Crystal	Space group	System	Theory	Remark	Result
surface reaction SiClF2* → SiClF* + F* on the Si-terminated IrSi(011) surface (axes b < a < c)	-	-	optB88-vdW//rev-vdW-DF2	the same calculation in rev-vdW-DF2 missed its lab check	forward activation barrier from the adsorbed reactant 0.30 eV
amorphous InGaZnO4	-	O atom (of a hydroxyl; neighbours Ga at 1.87 Å (which has 5 O), In at 2.10 Å (6 O); H at 0.995 Å; 1.0 Å from the defect) at interstitial H (charge +1; as a hydroxyl; nearest metals Ga at 2.3 Å, In at 2.6 Å, Ga at 2.6 Å, Zn at 2.7 Å and Ga at 2.9 Å)	r²SCAN ΔSCF	a learned potential made the glass; without the cell's charged background, about 0.2 eV higher per unit of positive charge	O 1s core-level shift (CLS) from the mean O binding energy in the pristine film 1.51 eV
single gas-phase pair of neutral F and K atoms	-	lowest electronic state found, head-on collision, by centre-of-mass energy	scalar-relativistic CCSD(T)	not checked against measurements	minimum interatomic separation R_min in a collision at 1 eV 1.488 Å; minimum interatomic separation R_min in a collision at 3 eV 1.422 Å; minimum interatomic separation R_min in a collision at 10 eV 1.259 Å; minimum interatomic separation R_min in a collision at 30 eV 1.014 Å; minimum interatomic separation R_min in a collision at 100 eV 0.767 Å; minimum interatomic separation R_min in a collision at 300 eV 0.575 Å
aqueous conversion of [Co(C3H2O4)2(H2O)2]²⁻ (octahedral, quartet, ligand bound by 4 carboxyl O) to [Co(C3H2O4)2]²⁻ (tetrahedral, quartet, ligand bound by 4 carboxyl O)	-	balanced by liquid water; ligand, in any protonation state: malonate	r²SCAN-D4/SMD//B3LYP-D4 with no outer waters	not checked against measurements	standard free energy change ΔG° at 25 °C 6.0 kJ/mol
gas-phase abstraction Al(CH3CH(CH3)O)(CH3)2 + CH3 → Al(CH3CH(CH2)O)(CH3)2 + CH4	-	-	PW6B95-D3(BJ)//ωB97X-D3(BJ)	-	enthalpy change of the reaction at 298 K -13.9 kJ/mol
nickel monoaluminide	Pm-3m	Rh-on-Ni substitution	RPBE	not checked against measurements	formation energy relative to the most stable Rh site in the extreme Ni-rich limit, where a native defect has zero formation energy 0.00 eV; formation energy relative to the most stable Rh site in the extreme Al-rich limit, where a native defect has zero formation energy 0.00 eV; formation energy above that of the most favorable Rh site, for chemical potentials at the middle of their allowed range 0.00 eV
amorphous In-Zn-O with In:Zn = 1:5	-	Zn atom (bonded to 4 O; 3.86 Å from the defect) at interstitial H (charge -1; as H on metal; nearest metals Zn at 1.7 Å, Zn at 1.9 Å, Zn at 2.3 Å, Zn at 2.6 Å and Zn at 3.1 Å)	r2SCAN	such values missed their lab check; a learned potential made the glass; usually not the lowest form at this charge	⁶⁷Zn NMR quadrupolar coupling parameter C_Q 29.1 MHz; ηQ 0.18
bare (100) face of Si0.5Ge0.5 reconstructed into a p(2×2) pattern of tilted dimers	-	recoil ejection of Si from the surface, kick along the outward normal to the Si atom, which has 3 Si-Ge bonds to the surface and lies 0.88 Å below the highest atom, 1.22 nm² cell at 0 K, one trajectory after a recoil of 6.391 eV	r²SCAN molecular dynamics	-	normal kinetic energy of the Si atom at 8.21 fs 5.72 eV; normal kinetic energy of the Si atom at 17.22 fs 4.58 eV; normal kinetic energy of the Si atom at 25.4 fs 4.00 eV; normal kinetic energy of the Si atom at 36.09 fs 2.99 eV; normal kinetic energy of the Si atom at 49.08 fs 1.84 eV; normal kinetic energy of the Si atom at 66.27 fs 1.00 eV
monoclinic hafnia	P21/c	N interstitial, charge +2, spin 1/2, about C1 symmetry, nucleus: O with 1 N at 1.35 Å and 3 Hf at 2.21 to 2.43 Å, 1.35 Å from the atom with the most spin	PBEsol on HSE06 geometries	-	isotropic hyperfine interaction with the oxygen-17 nucleus -7.50 MHz; A_dip(¹⁷O) (A∥ = A_iso + 2A_dip) -26.3 MHz; e²qQ/h for ¹⁷O -10.6 MHz; Voronoi atomic spin population ρ 0.149 electrons
(101) surface of α-cristobalite SiO2 with 4.9 Q³ silanols/nm²	-	band of the O-H stretch of OH bonded to Si (4 modes per cell), 1.6 nm² cell	PBEsol	-	average length of the stretching bonds 0.979 Å
F in place of one Ti atom 5.1 Å below the Si/Ti-terminated Ti5Si3(0001) surface	-	F relaxes off the site	rev-vdW-DF2	this method missed its lab check on pure metals	formation energy of substitutional F on the Ti site relative to HF(g) − 1/2 H2(g) and Ti(s) 1.48 eV
a-InGaZnO (In:Ga:Zn = 2:1:1)	-	In atom (bonded to 6 O; 3.46 Å from the defect) at interstitial H (charge -1; as a hydroxyl; nearest metals Zn at 2.4 Å, Ga at 2.9 Å, In at 2.9 Å, In at 2.9 Å and In at 3.0 Å)	r2SCAN	not checked against measurements; a learned potential made the glass; it may ionize in a larger cell; metals trap two of the electrons, and in HSE06 such forms are almost never as stable as charge +1; without the cell's charged background, about 0.2 eV higher per unit of positive charge; with the core hole its sign may differ	initial-state ΔBE(In 1s) vs. the In mean in the defect-free film -0.28 eV; In 1s binding energy shift in the initial-state approximation, relative to the same atom without the defect -0.03 eV